Compound  Space group  System  Theory  Remark  Result
orthorhombic barium magnesium tetrafluoride (BaMgF₄)  Cmc2₁  Fᵢ defect  HSE06 hybrid DFT  -  (+/0) CTL above the VBM 0.96 eV; (+/0) CTL below the CBM 8.35 eV; (0/-) CTL above the VBM 2.38 eV; (0/-) CTL below the CBM 6.93 eV
scheelite-type potassium tetraoxotechnetate(VII)  -  (110)-oriented surface, terminated by O over O, from the bulk band edges  HSE06 hybrid DFT  -  electron affinity 3.99 eV
trigonal calcium magnesium nitride (CaMg₂N₂)  P-3m1  Mg_{Ca} defect, in the growth that favours it most  r2SCAN with HSE06 band edges  -  formation energy at the VBM for charge state +1 0.94 eV; formation energy at the VBM for charge state 0 0.95 eV
C6H5O7PSSn2  P-1  -  r2SCAN+rVV10  -  E_hull 237 meV per atom; energy of cohesion 5.00 eV atom⁻¹; density 2.97 g/cm^3; SOC-corrected formation energy -0.844 eV atom⁻¹
hexagonal lanthanum(III) oxide  -  V_{La}-mediated Mg_{La} diffusion, q = -4  r2SCAN meta-GGA  The guest and the vacancy have formal charges of one sign, so they may repel, and be kept together only by the definition; this method missed its lab check  activation energy for migration in the (0 0 1) plane 1.43 eV
rhombohedral GST-124 (GeSb₂Te₄)  R3m  V_{Te} defect, site 3a at 0 0 0.44, in the growth that favours it most  r2SCAN+rVV10 with HSE06 band edges  further charges may be stable  formation energy at the VBM for charge state +2 1.60 eV; formation energy at the VBM for charge state 0 1.58 eV
trigonal Ti₆O (0001)  P-31m  terminated by O over 3 Ti and, on the other side, terminated by 3 Ti over 3 Ti  r2SCAN meta-GGA  -  average surface energy 2.10 J/m2; isotropic part of the mean tensile surface stress 0.5 N/m
aluminium nitride (AlN)  -  (B_{Al} + V_{N}) complex  HSE06 hybrid DFT  B_Al–v_N can rearrange into a lower defect  binding energy ((B_{Al}–V_{N}) (q = +3) formed from B_{Al} (q = 0) + V_{N} (q = +3), > 0 is attractive) 2.11 eV; binding energy ((B_{Al}–V_{N}) (q = +2) formed from B_{Al} (q = 0) + V_{N} (q = +2), > 0 is attractive) 1.58 eV; binding energy ((B_{Al}–V_{N}) (q = +1) formed from B_{Al} (q = 0) + V_{N} (q = +1), > 0 is attractive) 1.09 eV; binding energy ((B_{Al}–V_{N}) (q = 0) formed from B_{Al} (q = 0) + V_{N} (q = 0), > 0 is attractive) 0.70 eV; binding energy ((B_{Al}–V_{N}) (q = -1) formed from B_{Al} (q = 0) + V_{N} (q = -1), > 0 is attractive) 0.73 eV